Computed values

We ran Boltzmann equation in PET-MAD, on a structure that the potential relaxed and DFT didn't on SbBO4 [I-4] (temperature: 300) and found that its average phonon thermal conductivity at 300 K from Boltzmann transport with an ML potential is 11.13 W/(m K), its phonon thermal conductivity in the direction of highest conductivity at 300 K from Boltzmann transport calculations with an ML potential is 12.54 W/(m K), its lowest principal lattice thermal conductivity (LTC) at 300 K from a phonon BTE calculation with a machine learning potential (MLP) is 8.32 W/(m K), its highest-to-lowest directional ratio of lattice thermal conductivity κl at 300 K obtained by solving the BTE with a machine learning potential (MLP) is 1.51, its mean lattice contribution to the thermal conductivity at 300 K with all elements monoisotopic (Boltzmann equation, machine-learnt potential) is 11.20 W/(m K) and its mode-averaged relative phonon linewidth ⟨Γ/ω⟩ (MLFF + BTE, 300 K) is 1.22 %.

We ran Boltzmann equation in PET-MAD, on a structure that the potential relaxed and DFT didn't on AgGaGe2P4 [I-4, No. 82] (temperature: 300, grain: 50) and found that its average phonon thermal conductivity at 300 K from Boltzmann transport with an ML potential is 12.84 W/(m K), its phonon thermal conductivity in the direction of highest conductivity at 300 K from Boltzmann transport calculations with an ML potential is 13.62 W/(m K), its lowest principal lattice thermal conductivity (LTC) at 300 K from a phonon BTE calculation with a machine learning potential (MLP) is 11.27 W/(m K), its highest-to-lowest directional ratio of lattice thermal conductivity κl at 300 K obtained by solving the BTE with a machine learning potential (MLP) is 1.21, its mean lattice contribution to the thermal conductivity at 300 K with all elements monoisotopic (Boltzmann equation, machine-learnt potential) is 13.18 W/(m K) and its mode-averaged relative phonon linewidth ⟨Γ/ω⟩ (MLFF + BTE, 300 K) is 0.74 %.